First-principles data

With LAK, we obtain for Ta2MoCN2 (Pm) a D(E) averaged from about 0.4 eV below to about 0.4 eV above EF of 0.174 states/eV per atom.
With r2SCAN meta-GGA, we obtain for a sodium substitutional on bismuth in La2BiO2 (I4/mmm) (1-in-5 replacement) a D(E) averaged from about 0.4 eV below to about 0.4 eV above EF of 0.185 states/eV per atom.